Calculated properties

compound, method, "r_min(Ti–C), leaving ligand, reactant [angstrom]", longest Ti-C bond length to the leaving ligand in the reactant [angstrom], Wiberg-Mayer bond order to the leaving group (total), "q_Bader(LG), reactant (LG = leaving group) [e]", "vertical bond dissociation energy, electronic energy only [kJ/mol]"
gas-phase reaction TiCp2Me2 → TiCpMe2 + Cp, PBE0-D3(BJ), 2.365, 2.410, 1.20, -0.44, 418